LAK on r²SCAN geometries gives Pmc21 MgZnO2 doped with 1.3×10^21 cm^-3 Zr on Mg sites (6.25% substitution) (ordered alloy phase, periodic dopants in the neutral charge state, undoped r2SCAN lattice vectors, spin-orbit effects omitted) (remark: not checked against measurements) a lowest Zr d-level centroid in the CB, E − E_VBM of 4.98 eV, an Ed,min − EV for the lowest Zr d level in the conduction band of 4.87 eV, a top of the lowest zirconium d level in the conduction band relative to the valence band maximum of 5.10 eV, a lowest CB Zr d level occupation of 0.0 % and a fraction on Zr of the lowest Zr d level in the conduction band of 74 %.